Computed values

[r²SCAN] Na2MnSnO4 (P2/m, No. 10), antiferromagnetic order between adjacent (001) planes: cell volume per atom = 12 A^3/atom